{"formula": "natrite (Na2CO3)", "case": "B_C, substituted fraction x = 1/8", "xc": "r2SCAN+rVV10", "net spin magnetisation per cell [Bohr magnetons]": 1, "maximum local spin moment [Bohr magnetons]": 0.218}
{"formula": "SnGe2SSe2", "sg": "P3m1, no. 156", "case": "Se_S^×, 24-site supercell, all Δμ = 0 relative to the elemental phases", "xc": "LDA", "formation energy [eV]": 0.3}
{"formula": "In3Al3SbP2As3", "sg": "P31m, no. 157", "xc": "PBE", "computed largest E_g near the Fermi energy [eV]": 0.788, "computed E_gap (HOMO-LUMO) [eV]": 0.788}
{"formula": "vanadium cobalt silicide (VCo2Si)", "sg": "Fm-3m, no. 225", "case": "(1 1 0) surface plane, film 6.0 angstroms in thickness", "xc": "SevenNet-0 (machine-learned potential)", "surface energy per unit area [J m⁻²]": 1.5}
{"formula": "(0 1 0)-oriented B27 TiSi surface", "case": "film 3.6 angstroms in thickness", "xc": "PBE", "remark": "doubtful: it includes the strain energy of another functional's geometry", "surface energy per unit area [J m⁻²]": 2.0}
{"formula": "TiSiO4", "sg": "Pmn21, no. 31", "xc": "PBEsol", "average electron effective mass [m_e]": 1.12}
{"formula": "beryllium yttrium niobium silicide (Be2YNbSi2)", "sg": "P-3m1, no. 164", "case": "Be_Si^×, 24-site supercell, all Δμ = 0 relative to the elemental phases", "xc": "RPBE", "remark": "doubtful: it includes the strain energy of another functional's geometry", "formation energy [eV]": 1.0}
{"formula": "ordered CrMo0.5W0.5N2", "sg": "Fmm2, no. 42", "xc": "LAK", "remark": "doubtful: it includes the strain energy of another functional's geometry", "E_mix (ref. CrWN2 and CrMoN2, both Pmm2) [meV/atom]": -3.927}
{"formula": "Y-Fe compound YFe3", "sg": "R-3m, no. 166", "xc": "r2SCAN", "remark": "doubtful: it includes the strain energy of another functional's geometry", "ΔE_f [eV per atom]": 0.0}
{"formula": "(1 1 0)-oriented face-centered cubic Rh surface", "case": "film 8.0 angstroms in thickness", "xc": "PBEsol", "average nearest-neighbour interatomic distance [angstrom]": 2.565, "slab thickness between the outermost nuclei [angstrom]": 6.433, "shortest interatomic contact [angstrom]": 2.541}
{"formula": "sodium bismuth fluoride (NaBiF4)", "sg": "R-3m, no. 166", "case": "(11-20) surface plane, film 8.0 angstroms in thickness", "xc": "HSE06@PBE", "computed E_gap [eV]": 5.8}
{"formula": "ScIn2GaN4", "sg": "P3m1", "case": "neutral Ga-on-Sc antisite, 32-atom cell", "xc": "PBEsol", "computed largest E_g near the Fermi energy [eV]": 0.536, "computed E_gap (HOMO-LUMO) [eV]": 0.536}
{"formula": "cobalt telluride (CoTe)", "sg": "P63/mmc, no. 194", "case": "(10-10) surface plane, film 13.3 angstroms in thickness", "xc": "PBE", "remark": "doubtful: it includes the strain energy of another functional's geometry", "surface energy per unit area [J m⁻²]": 0.9}
{"formula": "(11-20)-oriented ordered CdS0.6Se0.2Te0.2 surface", "sg": "R3m, no. 160", "case": "film 4.2 angstroms in thickness", "xc": "PBEsol", "IP [eV]": 5.7}
{"formula": "ordered In0.8Ga0.2P", "sg": "R3m, no. 160", "xc": "PBE+D3", "remark": "doubtful: it includes the strain energy of another functional's geometry", "ΔE_f [eV per atom]": -0.3}
{"formula": "lithium gold oxide (LiAuO)", "sg": "I4/mmm, no. 139", "case": "Pb_Li, with 25% lead", "xc": "LDA", "computed largest E_g near the Fermi energy [eV]": 0.622, "computed E_gap (HOMO-LUMO) [eV]": 0.000}
{"formula": "Cr3Co3Ir2", "sg": "P-6m2", "case": "Mo substituting for Co, 1 in 9", "xc": "RPBE", "remark": "doubtful: it includes the strain energy of another functional's geometry", "substitutional energy [eV]": 0.0}
{"formula": "NiAs-type NiSe", "xc": "r2SCAN", "DOS within ~0.2 eV of E_F [states/eV per atom]": 0.637, "mean magnitude of the group velocity on the Fermi surface [10⁵ m/s]": 4.090}
{"formula": "CuInSe2", "sg": "R3m", "case": "I substituting for Se (next to 1 Cu and 3 In), 7.14% I", "xc": "PBE", "DOS within ~0.4 eV of E_F [states/eV per atom]": 0.231}
{"formula": "K2Na2H4SeS3", "sg": "Cm, no. 8", "xc": "r2SCAN", "computed E_gap [eV]": 3.5}
{"formula": "β-FeB", "sg": "Pnma", "case": "Co substituting for Fe, 6.25% Co", "xc": "r2SCAN", "DOS within ~0.4 eV of E_F [states/eV per atom]": 0.576, "spin polarisation of the electronic states near the Fermi level [%]": -34.99, "net spin magnetisation per cell [Bohr magnetons]": 28.66, "maximum local spin moment [Bohr magnetons]": 2.086}
{"formula": "Cd2Zn3Se3Te2", "sg": "Cm", "case": "Bi substituting for Se (next to 4 Zn), 1 in 9", "xc": "MACE-MPA-0 (machine-learned potential)", "substitutional energy [eV]": 1.6}
{"formula": "L21 NbRu2Al", "case": "Nb_Al^×, 32-site supercell, all Δμ = 0 relative to the elemental phases", "xc": "r2SCAN", "formation energy [eV]": 2.3}
{"formula": "ordered Hf0.25Ti0.25Zr0.5O2", "sg": "I-42m, no. 121", "xc": "optB86b-vdW", "computed largest E_g near the Fermi energy [eV]": 3.429, "computed E_gap (HOMO-LUMO) [eV]": 3.429}
{"formula": "ordered Ga0.2Al0.8P0.8As0.2", "sg": "Cm, no. 8", "case": "Si_P (site 2 of 4), substituted fraction x = 1/12", "xc": "LDA", "remark": "doubtful: it includes the strain energy of another functional's geometry", "substitutional energy [eV]": 2.6}
{"formula": "Ga3Al3N5P", "sg": "P3m1, no. 156", "case": "Pb_Al (site 2 of 3), substituted fraction x = 1/9", "xc": "optB88-vdW", "substitutional energy [eV]": 5.2}
{"formula": "cesium lanthanum silicide (CsLaSi4)", "sg": "C2221, no. 20", "xc": "LDA", "volume [Å^3/atom]": 23}
{"formula": "(1 1 0)-oriented ordered Hf0.5Zr0.5N surface", "sg": "P4/mmm, no. 123", "case": "film 6.9 angstroms in thickness", "xc": "PBE", "surface energy per unit area [J m⁻²]": 1.4}
{"formula": "HfTiSi4", "sg": "F222", "case": "(110) surface, 8.5 Å film", "xc": "PBEsol", "average nearest-neighbour interatomic distance [angstrom]": 2.530, "slab thickness between the outermost nuclei [angstrom]": 7.562, "shortest interatomic contact [angstrom]": 2.463}
{"formula": "(1 0 0)-oriented cubic GeTe surface", "sg": "Fm-3m, no. 225", "case": "film 6.0 angstroms in thickness", "xc": "PBEsol", "average nearest-neighbour interatomic distance [angstrom]": 2.702, "slab thickness between the outermost nuclei [angstrom]": 3.067, "shortest interatomic contact [angstrom]": 2.702}
{"formula": "Cs4SnGeI11Cl", "sg": "Cm", "xc": "PET-OMAD-S (machine-learned potential)", "maximum zone-centre vibrational frequency of the computational cell [cm⁻¹]": 256.8, "E_mix (ref. Cs4SnGeCl12 and Cs4SnGeI12, both R-3m) [meV/atom]": 6.578}
{"formula": "CsCl-type FeRh", "xc": "PBEsol", "cell length a [angstrom]": 2.964, "crystallographic density D_x [g/cc]": 10.12, "average nearest-neighbour interatomic distance [angstrom]": 2.567, "Fe–neighbour distance averaged over the 8 closest atoms [angstrom]": 2.567, "experiment": "a = 2.987 Å (CsCl, antiferromagnetic phase)"}